compound & space group & method & remark & mixing enthalpy with respect to I41/a LuVO$_4$ and I41/a LuBiO$_4$ [meV/atom] \\
\hline
Lu2VBiO8 & I-4 & r²SCAN+rVV10 & doubtful: it includes the strain energy of another functional's geometry & 28.62 \\